Calculated properties

gas-phase ligand-exchange reaction ScBr₃ + Al(CH₃)₂Cl → ScBr₂Cl + Al(CH₃)₂Br by ωB97X-D3(BJ) → distance between the Sc and Br atoms of the reacting bond in the first reactant 2.41 angstrom, MBO(Sc–Br) for the reacting bond in the first reactant 1.12, Sc Hirshfeld charge (first reactant) 0.59 e, length of the reacting Al–Cl bond in the second reactant 2.11 angstrom, Mayer bond order of the reacting Al-Cl bond in the second reactant 1.14, net atomic charge of Al in the second reactant from Hirshfeld analysis 0.58 e
amorphous InGaZnO4 of low density (4.75 g/cm³), O atom (bonded to 3 In at 2.02 to 2.11 Å), defect-free, quenched sample 3 by HSE06 on r2SCAN geometries (remark: such values missed their lab check; a learned potential made the glass) → electric quadrupole coupling constant C_Q of the O-17 nucleus 3.95 MHz
clean α-Al₂O₃(0001) slab, F atom (bonded to C; one of 3 alike) of intact adsorbed CF4, θ = 0.73 nm⁻² by HSE06 ΔSCF on r2SCAN+rVV10 geometries (remark: not checked against measurements) → F 1s CLS vs. C-bonded F in gas-phase CF₄ -0.08 eV
reaction Rh(cod)(Cp)* → Rh(cod)* + (Cp)* on Rh(111) precovered with 3.8 NH per nm², 1.57 nm² cell, cod: 1,5-cyclooctadiene by rev-vdW-DF2 (remark: this method missed its lab check on clean surfaces' barriers; the clean surface's value is doubtful; only an estimate, as no saddle converged; it binds differently on the clean surface) → TS energy shift, covered minus clean surface, gas-referenced 0.90 eV
wurtzite AlN (space group P6₃mc, No. 186), nitrogen antisite on the aluminum site, charge +3, spin 1/2, about Cs symmetry, nucleus: N with 3 N at 1.31 to 1.38 Å, part of the defect, 2.82 Å from the atom with the most spin by HSE06 → l = 1 component of the spin population in the atom's PAW sphere 0.003 electrons
hydroxylated monoclinic ZrO₂(-111) with terminal OH, bridging OH and H₂O densities of 2.3, 2.3 and 2.3 nm⁻² respectively, band of the O-H stretch of hydrogen-bonded OH bonded to two Zr (3 modes per cell), slab model with a cell area of 1.3 nm² by rev-vdW-DF2 → average length of the stretching bonds 0.989 angstrom
gas-phase dissociation GaMe2(AsH3) → GaMe2 + AsH3 by B2GP-PLYP-D3(BJ)//ωB97X-D3(BJ) (remark: not checked against measurements) → bond dissociation energy (BDE) at 0 K 0.25 eV
HfO₂ (space group Pca2₁, No. 29), oxygen vacancy defect neighboring an interstitial hydrogen atom, charge +1, at a 3-fold site of O, C1 symmetry, local vibrational mode: the highest of 3 by r2SCAN (remark: the H fills the vacancy) → harmonic frequency shift on replacing the defect's hydrogen with deuterium -369.4 cm^-1, H/D wavenumber ratio in the harmonic approximation on deuteration of the defect 1.392
the gas-phase dissociation Os(OH)2 → Os(OH) + OH by B2GP-PLYP-D3(BJ)//ωB97X-D3(BJ) (remark: not checked against measurements; a ground state's spin is unsure) → bond dissociation energy (BDE) at 0 K 4.31 eV
the aqueous cleavage of the Si-O bond of Si(OH)F2-OSiH3 (a cluster model of SiO2) by HCl, 3 further explicit waters, etchant at 1 mol/L, its parts already together, associative path by DLPNO-CCSD(T)/CBS//B3LYP-D4 plus ωB97M-V/SMD solvation (remark: this method missed its lab check; the change with temperature is unreliable) → log10(k_Eyring/s⁻¹) per bond at 80 °C with 1 mol/L pre-associated etchant -0.9
am-Ga₂O₃, O atom (bonded to 3 Ga at 1.87 to 1.92 Å), pristine, quenched model 2 by r2SCAN (remark: such values missed their lab check; a learned potential made the glass) → electric quadrupole coupling constant C_Q of the O-17 nucleus 5.84 MHz, ηQ 0.20
hydrogen-terminated Si(110) surface, reaction SiH3CH3(g) + H* → SiH2CH3* + H2(g) (exchange with a surface group; the molecule's Si atom gives one of its own H atoms to the leaving group, and takes the surface's) at a surface Si atom, computational cell spanning 1.25 nm^2 by HSE06-D3(BJ)//r2SCAN+rVV10 with a CCSD(T) cluster correction (remark: not checked against measurements; a lower path may exist) → intrinsic activation energy (adsorbed state to transition state) 2.75 eV, energy of the activated complex with the isolated reactants taken as zero 2.51 eV, reverse activation energy relative to the adsorbed products 2.59 eV, overall Ea (max. rise from any state to a later state, incl. desorption) 2.75 eV
decomposition of surface-bound CH₃CH to surface-bound CH₃ and CH on aluminum-terminated Al₃Ti(110) by harmonic transition-state theory on optB88-vdW//rev-vdW-DF2 (remark: the same calculation in rev-vdW-DF2 missed its lab check on barriers) → log10 of the forward rate constant in s⁻¹ at 200 °C -0.5, log10 of the forward rate constant in s⁻¹ at 300 °C 1.9, log10 of the forward rate constant in s⁻¹ at 400 °C 3.6, log10 kb (s⁻¹ per site, unit coverages) at 300 °C 1.2
amorphous In-Ga-Zn oxide (In:Ga:Zn = 2:1:1), O atom (bonded to 2 In and 1 Ga; 2.61 Å from the defect) at interstitial H (charge -1; as H on metal; nearest metals In at 1.8 Å, In at 1.9 Å, Ga at 2.8 Å, In at 3.4 Å and Ga at 3.5 Å) by r2SCAN (remark: such values missed their lab check; a learned potential made the glass; usually not the lowest form at this charge; the sign means little, as η is near 1) → electric quadrupole coupling constant C_Q of the O-17 nucleus 4.81 MHz, ηQ 0.91
polar orthorhombic (Pca21) HfO2 with Ni on 3.12% of the cation sites and compensating vacancies on 1.56% of the O sites, stress-free, one quasi-random Hf31NiO63 cell, uniform polarization reversal with oxygen crossing the cation planes, through Pbcm by PBEsol (remark: not checked against measurements) → polarization reversal barrier 167.1 meV per formula unit, energy of the switched state referenced to the as-built state, dopants staying on the same sites 0.0 meV per formula unit, Ps = ΔP/2 along the c axis 67.4 μC/cm²
gas-phase reaction Fe(tfac)2 → Fe(tfac) + tfac, tfac: trifluoroacetylacetonato by r2SCAN-D4//PBE0-D3(BJ) (remark: not checked against measurements; a ground state's spin is unsure) → ΔH_diss(298 K) of the bond 507.6 kJ/mol
rock-salt AlN doped with 25 at.% In (cation basis), stress-free, Al₃₆In₁₂N₄₈ SQS supercell, one configuration by HSE06 on r2SCAN+rVV10 geometries (remark: the same calculation in r2SCAN+rVV10 missed its lab check) → relative energy with respect to the wurtzite phase 434.7 meV per formula unit
Si–N bond-breaking reaction between HF₂⁻ and a cluster mimicking silicon nitride (Si(NH₂)₃-NHSi(NH₂)₃) under aqueous conditions, associative pathway, 3 additional explicit waters, etchant concentration 1 mol/L by PBE0-D3(BJ)/SMD//B3LYP-D4 (remark: this method missed its lab check; the change with temperature is unreliable; probably overstates the barrier, as another protonated group would leave first; ωB97M-V's Si-N barriers are far below those from measured etch rates) → common logarithm of the transition-state theory (TST) rate per bond per second in 1 molar etchant at 80 °C 5.2
V_O defect in the interface region of a-Al₂O₃ on a-In₃GaZn₂O₈, at a depth of 0.4 Å in amorphous Al₂O₃ from interface 2, with 2 Al and 2 Zn nearest neighbors by TASK (remark: one site in one model; a metastable level in HSE06; the same calculation in HSE06 missed its lab check) → defect level (+1/0) above EV of a-In₃GaZn₂O₈ 1.56 eV
neutral Ar atom interacting with a neutral Tl atom in vacuum, lowest-lying state found, measured from the free-atom dissociation limit by scalar-relativistic ωB97M-V (remark: not checked against measurements; lacks spin-orbit coupling, which matters here) → interatomic potential at 2.8 Å 0.242 eV, interatomic potential at 3 Å 0.086 eV, interatomic potential at 3.25 Å 0.004 eV
chlorine-on-oxygen substitutional defect in amorphous indium-gallium-zinc oxide (In:Ga:Zn molar ratio of 1:1:4) by r2SCAN (remark: a learned potential made the glass; not checked against measurements; some of its traps are shallow in r2SCAN, and may ionise in a larger cell) → std. dev. of the charge-state transition level ε(+1/-1) over sites 0.29 eV
gas-phase reaction NbCl5(C2H4) → NbCl5 + C2H4 by r2SCAN-D4//PBE0-D3(BJ) (remark: not checked against measurements) → ΔH_diss(298 K) of the bond 21.9 kJ/mol
single interstitial Cu atom in a-SiBCN:H with 8% H, charge state q = +1, electron chemical potential at midgap, average over the cells' most stable sites by HSE06 on r2SCAN geometries (remark: not checked against measurements; the glass is a bond-switching model; the guest binds to a flaw of the glass in some cells; the glass settled further in some cells) → E_sol (ref. free Cu atom) -2.74 eV
gaseous VMe2⁺, quintet, rearranged, cation of: dimethylvanadium by ωB97X-D3(BJ) → energy of zero-point vibrations 2.064 eV
amorphous SiO₂ bearing 4.1 OH groups per square nanometer, O atom (in a molecule with no bond to the surface; bonded to C and Si; one of 2 alike) of intact adsorbed (3-aminopropyl)triethoxysilane, θ = 0.69 nm⁻² by r2SCAN ΔSCF on r2SCAN+rVV10 geometries (remark: not checked against measurements; one small patch, and a learned potential made the glass; the surface is metastable, as it has a lower form) → core-level O 1s binding-energy shift (relative to O bonded to C and Si in gaseous APTES) 0.47 eV, initial-state part of the O 1s shift (relative to O bonded to C and Si in gaseous APTES) 1.19 eV, final-state (screening) part of the O 1s shift (relative to O bonded to C and Si in gaseous APTES) -0.72 eV
CH₂CHCHC/Pt(111) adsorption system by RPBE//rev-vdW-DF2 (remark: the same calculation in rev-vdW-DF2 missed its lab check) → E_f (vs. CH₄(g), H₂(g)) 5.02 eV
reaction MoCp2Cl2* + Si* → MoCp2Cl* + SiCl* on Mo(110) by harmonic transition-state theory on optB88-vdW//rev-vdW-DF2 (remark: the same calculation in rev-vdW-DF2 missed its lab check on barriers; the barrier may be too low, as DFT didn't follow the whole path; the barrier may be far too high, as the path may not begin at the reactant's lowest pose) → 200 °C forward rate constant per site at unit coverages, log10(k/s⁻¹) -0.9, 300 °C forward rate constant per site at unit coverages, log10(k/s⁻¹) 1.5, 400 °C forward rate constant per site at unit coverages, log10(k/s⁻¹) 3.3, log10 kb (s⁻¹ per site, unit coverages) at 300 °C -18.5
the reactant complex of the gas-phase reaction Hf(CH3O)3Cp + HOSiH2OSiH2OH → Hf(OSiH2OSiH2OH)(CH3O)2Cp + CH3OH, singlet; second reactant: a molecular model of a pair of neighbouring silanols; surface modeled: silica by ωB97X-D3(BJ) → hydrogen–oxygen distance for the bond that the reaction forms 3.03 angstrom, H-O Mayer bond order (bond formed by the reaction) 0.00
a 2-atom Ru cluster on bare TiN(100), lowest form found, unreacted with the surface by r2SCAN+rVV10 (remark: this method missed its lab check) → cluster binding energy per atom vs. separated adatoms on the surface (positive = bound) 0.52 eV, reaction energy for cluster(N) → cluster(N−1) + isolated adatom, all adsorbed 1.05 eV, E_form per atom (vs. bulk metal) 2.50 eV, cohesive energy per atom of the adsorbed cluster, including its bonding to the surface, vs. free atoms (positive = bound) 4.17 eV
O vacancy decorated with 2 H atoms near the amorphous Al₂O₃/amorphous SiO₂ interface, 2.1 Å into the a-Al₂O₃ from interface 1 by r2SCAN (remark: one site in one model; a metastable level in HSE06; the same calculation in HSE06 missed its lab check) → defect level (+2/+1) above EV of a-Al₂O₃ 3.66 eV, defect level (+1/0) above EV of a-Al₂O₃ 0.87 eV
gas-phase dissociative ionization e⁻ + MeOH → OCH3⁺ (rearranged) + H + 2 e⁻, parent molecule: methanol by ωB97M-V//ωB97X-D3(BJ) → thermochemical onset at 0 K 11.52 eV
substitutional Ru on Si sites at the Σ11 (113)[1-10] symmetric tilt grain boundary of fluorite-type CoSi₂, solute concentration at the boundary of 1 atom/0.94 nm² by r2SCAN (remark: not checked against measurements; the host has moments that may be an artifact; the fracture surfaces are metastable) → Rice-Wang change in cleavage work per impurity atom (negative when embrittling), impurity at its minimum-energy site on either cleaved surface -0.49 eV, solute-induced change in work of separation, with the solute at its most stable site on either fracture surface -0.08 J m⁻², FS segregation energy of the solute from a substitutional site in bulk CoSi₂, minimum-energy site on either fracture surface (negative = bound) -1.49 eV